Simulation summary

Formula & Space group & Method & Result \\
\hline
MnCo$_{2}$B$_{2}$ & P$\bar{3}$m1, no. 164 & r2SCAN & magnetic moment 1.1 μB/atom \\
Ni$_{3}$ZrO$_{5}$ & Pc, no. 7 & r²SCAN+U & highest magnetic moment on any atom 1.66 Bohr magnetons; μ$_{0M}$ 0.00 T; energetic preference for ferromagnetism over the lowest-lying alternative ordering -91 meV per magnetic atom \\
SrScZrN$_{3}$ & Pmmn, no. 59 & r2SCAN & heat of formation -1.7 eV per atom \\
Ca$_{3}$Zn$_{2}$O$_{5}$ & Pmn2$_{1}$, no. 31 & r2SCAN & formation energy with respect to competing phases 18 meV/atom; cohesive energy E$_{c}$ 4.91 eV per atom \\
Hf2TaC2N & P63/mmc & r2SCAN & K$_{0}$ 284 GPa \\
WCu$_{3}$As$_{4}$ & P$\bar{6}$m2, no. 187 & r²SCAN+rVV10 & magnetic moment 0.0 μB/atom \\
K$_{2}$LiSb$_{3}$O$_{9}$ & Pn$\bar{3}$, no. 201 & r2SCAN & average volume per atom 14 Å³/atom \\
Pb$_{2}$ZrO$_{5}$ & P2$_{1}$/c, no. 14 & r²SCAN+rVV10 & density 8.60 g/cm^3; formation energy with respect to competing phases 39 meV/atom; cohesive energy E$_{c}$ 5.41 eV per atom \\